Simulation summary

DFT (r2SCAN) predicts that the L12 Fe3Ga(111) surface in #221 has a molecular H2O adsorption energy (DFT, r2SCAN) of -0.32 eV.

DFT (r2SCAN) gives the Sm2Cd3Sn3(112) surface in #47 a molecular H2O adsorption energy (DFT, r2SCAN) of -0.85 eV.

DFT (r2SCAN) predicts that the (0001) surface plane of gray antimony (Sb) has a molecular H2O adsorption energy (DFT, r2SCAN) of -0.12 eV.

DFT (r2SCAN) predicts that the Fe3InGe2(0001) surface in #191 has a molecular H2O adsorption energy (DFT, r2SCAN) of -0.30 eV.

DFT (r2SCAN) gives the A15 Nb3Ir(100) surface a molecular H2O adsorption energy (DFT, r2SCAN) of -0.97 eV.

DFT (r2SCAN) gives the O-phase Ti2NbAl(001) surface a molecular H2O adsorption energy (DFT, r2SCAN) of -0.89 eV.

DFT (r2SCAN) gives the A15 Nb3Ge(211) surface in #223 a molecular H2O adsorption energy (DFT, r2SCAN) of -1.00 eV.

DFT (r2SCAN) predicts that the MnFe6Ga6(010) surface in #71 has a molecular H2O adsorption energy (DFT, r2SCAN) of -0.48 eV.

DFT (r2SCAN) gives the Hf2Ni3Si(10-12) surface in #194 a molecular H2O adsorption energy (DFT, r2SCAN) of -1.15 eV.

DFT (r2SCAN) gives the ZrPd5Si(001) surface in #123 a molecular H2O adsorption energy (DFT, r2SCAN) of -0.27 eV.

DFT (r2SCAN) predicts that the CaCu5-type LaCu5(10-10) surface has a molecular H2O adsorption energy (DFT, r2SCAN) of -0.89 eV.

DFT (r2SCAN) gives the La2Ir3Ge5(010) surface in #72 a molecular H2O adsorption energy (DFT, r2SCAN) of -0.84 eV.

DFT (r2SCAN) gives the Li3Cu13(100) surface in #38 a molecular H2O adsorption energy (DFT, r2SCAN) of -0.71 eV.

DFT (r2SCAN) gives the (100) surface of Zr3N2 in Immm a molecular H2O adsorption energy (DFT, r2SCAN) of -0.87 eV.

DFT (r2SCAN) predicts that the CuBe3S4(102) surface in #121 has a molecular H2O adsorption energy (DFT, r2SCAN) of -1.25 eV.

DFT (r2SCAN) gives the Fe4Ni3(221) surface in #2 a molecular H2O adsorption energy (DFT, r2SCAN) of -0.55 eV.